{"compound": "orthorhombic Cu2MgS4Si", "space_group": "Pmn2_1", "system": "niobium incorporated on the copper sublattice (Nb_Cu), 1 out of 8", "method": "r2SCAN+rVV10", "net spin moment of the cell [μB]": 4, "largest spin moment on one atom [μB]": 1.921}
{"compound": "rhombohedral Ca4MgTe5(11-20)", "space_group": "R-3m", "system": "6.6 Å thick", "method": "LDA", "electron affinity [eV]": 3.45}
{"compound": "In4BiTe3", "space_group": "I4/mmm", "method": "HSE06", "density of states within about 0.4 eV of the Fermi level [states/eV per atom]": 0.315}
{"compound": "Cs4Ag2PBi", "space_group": "Amm2", "system": "neutral Ag-on-Bi antisite, 32-atom cell, from the pure elements", "method": "PBEsol", "formation energy [eV]": 2.38}
{"compound": "orthorhombic AuSbSn", "space_group": "Pbca", "method": "rMS-RPBEl", "density of states within about 0.4 eV of the Fermi level [states/eV per atom]": 0.306}
{"compound": "PuH3", "space_group": "P63/mmc", "system": "Hf substituting for Pu, 1 in 6", "method": "r2SCAN", "density of states within about 0.4 eV of the Fermi level [states/eV per atom]": 0.438, "spin polarisation near the Fermi level [%]": 84.61, "net spin moment of the cell [μB]": 25.41, "largest spin moment on one atom [μB]": 4.253}
{"compound": "monoclinic AlCuSSe", "space_group": "Cc", "method": "PET-OMat-S (machine-learned potential)", "formation energy [eV/atom]": -0.72}
{"compound": "HfRh2Ga", "space_group": "I4/mmm", "system": "neutral Ga vacancy, 32-atom cell, from the pure elements", "method": "PET-OMat-S (machine-learned potential)", "formation energy [eV]": 2.47}
{"compound": "hexagonal AsPtY", "space_group": "P6_3/mmc", "system": "neutral arsenic-on-platinum antisite defect (As_Pt), 36-atom supercell, referenced to the pure elements", "method": "PET-MAD-S 1.6 (machine-learned potential)", "formation energy [eV]": 2.21}
{"compound": "monoclinic Cu7Pt5(010)", "space_group": "C2/m", "system": "12.1 Å thick", "method": "PBEsol", "work function [eV]": 4.89}
{"compound": "hexagonal MoNi7", "space_group": "P-6m2", "system": "neutral molybdenum-on-nickel antisite defect (Mo_Ni) (site 3 of 3), 24 atoms per supercell", "method": "r2SCAN+SOC", "density of states within about 0.4 eV of the Fermi level [states/eV per atom]": 1.250}
{"compound": "orthorhombic ClIO4Pb2Sb2", "space_group": "Amm2", "method": "HSE06", "computed band gap [eV]": 2.81}